[r²SCAN] NdMnGe [No. 129]: reflectance (λ = 450 nm) = 45 %, reflectance (λ = 550 nm) = 48 %, reflectance (λ = 633 nm) = 51 %, reflectance (λ = 650 nm) = 51 %
[r²SCAN] ZrRhPdIn [No. 216]: reflectance (λ = 450 nm) = 48 %, reflectance (λ = 550 nm) = 44 %, reflectance (λ = 633 nm) = 39 %, reflectance (λ = 650 nm) = 39 %
[r²SCAN] Y₄ScSe₅ [No. 87]: reflectance (λ = 450 nm) = 16 %, reflectance (λ = 550 nm) = 54 %, reflectance (λ = 633 nm) = 72 %, reflectance (λ = 650 nm) = 74 %
[r²SCAN+rVV10] IrTeSe4 [C2/m]: reflectance (λ = 450 nm) = 51 %, reflectance (λ = 550 nm) = 53 %, reflectance (λ = 633 nm) = 53 %, reflectance (λ = 650 nm) = 53 %
[r²SCAN] Nb14WIr [Cmmm]: reflectance (λ = 450 nm) = 57 %, reflectance (λ = 550 nm) = 61 %, reflectance (λ = 633 nm) = 63 %, reflectance (λ = 650 nm) = 63 %
[r²SCAN] Zr₂ZnAl [No. 139]: reflectance (λ = 450 nm) = 48 %, reflectance (λ = 550 nm) = 48 %, reflectance (λ = 633 nm) = 52 %, reflectance (λ = 650 nm) = 52 %
[r²SCAN] Sr2Pd6As5 [I4/mmm]: reflectance (λ = 450 nm) = 37 %, reflectance (λ = 550 nm) = 48 %, reflectance (λ = 633 nm) = 52 %, reflectance (λ = 650 nm) = 51 %
[r²SCAN] SrAuO₂ [No. 51]: reflectance (λ = 450 nm) = 35 %, reflectance (λ = 550 nm) = 39 %, reflectance (λ = 633 nm) = 42 %, reflectance (λ = 650 nm) = 42 %